First-principles data

With PBEsol + defect scattering theory, we obtain for a Zr-site vacancy in SiZr₂ [I4/mcm] (remark: not checked against measurements; it's magnetic in only some functionals) a residual resistivity in the dilute limit (averaged over directions) of 81.8 μΩ cm per at.%.
With DFT (r2SCAN), we obtain for a Ga atom (bonded to 4 O; 3.10 Å from the defect) at an O vacancy holding one H (charge +1; as H on metal; the missing O was bonded to 1 In and 2 Zn; nearest metals Zn at 1.8 Å, In at 2.0 Å, Zn at 2.8 Å, Zn at 2.9 Å and Zn at 3.0 Å) in amorphous 1:1:2 indium-gallium-zinc oxide (remark: such values missed their lab check; a learned potential made the glass) a quadrupole coupling C_Q of ⁷¹Ga of 10.5 MHz and a field-gradient asymmetry η of 0.71.
Calculations on the initial uptake of bis(ethylcyclopentadienyl)ruthenium after the inhibitor diethyl sulfide (100 Pa; a full layer wherever it stays) on adsorbate-free Ru(0001) against model SiOCH (methylated a-SiO₂, 2.8 Si-bound CH₃ and 1.4 OH per square nanometre) (precursor pressure at the surface 10 Pa) with transition-state theory on r2SCAN+rVV10 (no better than guessing on published processes) (remark: this method missed its lab check on sticking probabilities; first steps on ideal surfaces, not a film's selectivity; one patch of a glass that a learned potential made; the slab may have a lower form; this approach missed its lab check on selectivity; uptake on Ru(0001) is rough; uptake on SiOCH may be too high) yield a log10 of the uptake rate on Ru(0001) over that on SiOCH (250 °C) of 9.1 and a log10 of the uptake rate on Ru(0001) over that on SiOCH (350 °C) of 6.8.
Calculations on the reaction Ru(tmm)(CO)3 → Ru(tmm)(CO)2* + CO (Ru(tmm)(CO)3 = tricarbonyl(trimethylenemethane)ruthenium) at a full inhibitor layer of (dimethylamino)trimethylsilane (bound by SiMe3(NMe2) + H* → SiC3H9* + C2H7N; 2.0 per nm²), less one molecule per cell, on OH- and NH-terminated β-Si₃N₄(0001) (6.0 OH/nm², 6.0 NH/nm²) (supercell area 1.50 nm², p_gas = 10 Pa) with transition-state theory on rev-vdW-DF2//r2SCAN+rVV10 (remark: not checked against measurements; an unconfirmed saddle; the slab has a lower form; with estimated vibrations) yield a Arrhenius activation energy of the reaction from the adsorbed state (250 °C) of 1.63 eV, a log10 of the rate constant of the reaction from the adsorbed state in s⁻¹ (250 °C) of -2.2, a log10 of the reverse rate constant in s⁻¹ (250 °C) of 9.4 and a log10 of the reaction probability per collision (250 °C) of -15.3.
With HSE06 on r2SCAN geometries, we obtain for an In atom (bonded to 6 O; 3.84 Å from the defect) at an O vacancy holding one H (charge +1; as H on metal; the missing O was bonded to 3 In; nearest metals In at 1.9 Å, In at 2.3 Å, In at 2.4 Å, In at 3.4 Å and In at 4.0 Å) in amorphous form of In₂O₃ (remark: such values missed their lab check, which had only other elements; a learned potential made the glass) a quadrupole coupling C_Q of ¹¹⁵In of -205 MHz.
Calculations on a Ga atom (neighbours O at 1.82, 1.84, 1.84 and 1.87 Å; nearest metal Ga at 3.08 Å) in amorphous form of InGaZnO₄ (pristine structure from quench run 2) with LAK ΔSCF on r2SCAN geometries (remark: not checked against measurements; a learned potential made the glass) yield a core-level Ga 2p binding-energy shift (relative to its element's mean in the defect-free film) of -0.06 eV.
Calculations on O₂* → 2 O* on EtCp-precovered Rh(111) (1.9 EtCp/nm²) (supercell area of 1.57 nm²) with harmonic transition-state theory on optB88-vdW//rev-vdW-DF2 (remark: the same calculation in rev-vdW-DF2 missed its lab check on clean surfaces' barriers; any barrier to entering the layer is left out) yield a log10 of the reaction probability per collision from the gas (300 °C, if the layer doesn't block it) of 0.0.
Calculations on F atom elimination from C₂HF₅ upon gas-phase electron capture to leave the CF₃CHF⁻ anion (parent molecule: pentafluoroethane) with PBE0-D3(BJ)//ωB97X-D3(BJ) (remark: not checked against measurements) yield a thermochemical threshold energy at 0 K of 3.60 eV.
Calculations on the gas-phase reaction MoF(OH)4 → MoF(OH)3 + OH with PBE0-D3(BJ) yield a Mo-O distance to the leaving ligand in the reactant of 1.875 Å, a total Wiberg-Mayer bond order to the leaving ligand of 1.00, a relaxed force constant of the bond that breaks of 407 N/m, a Bader charge on the leaving ligand in the reactant of -0.49 e and an electronic dissociation energy to unrelaxed fragments of 378 kJ/mol.
Calculations on an O atom (bonded to 4 In; 3.67 Å from the defect) at interstitial H (charge +1; as a hydroxyl; nearest metals Ga at 2.4 Å, In at 2.6 Å, In at 2.9 Å, In at 3.1 Å and In at 3.3 Å) in amorphous 10:1:1 indium-gallium-zinc oxide with HSE06 on r2SCAN geometries (remark: such values missed their lab check; a learned potential made the glass; includes a lasting rearrangement of the glass) yield a quadrupole coupling C_Q of ¹⁷O of -3.06 MHz.
With LAK + defect scattering theory, we obtain for interstitial Al in Al5W [P6322] (remark: not checked against measurements; only the initial slope, as a whole at.% may add far less; may not be converged with the cell's size; a host atom left its site as it relaxed; may depend on the cell's size; another form has nearly the same energy) a residual resistivity in the dilute limit (averaged over directions) of 14.6 μΩ cm per at.%.
With DFT-PBEsol, we obtain for copper solute at the Σ7 CSL symmetric tilt boundary (321)[1̄11] in fcc iridium (one segregated atom for every 0.83 nm² of boundary) (remark: the same calculation in r2SCAN missed its lab check) a segregation energy from a substitutional site in bulk Ir (negative if bound) (most stable site) of -0.15 eV.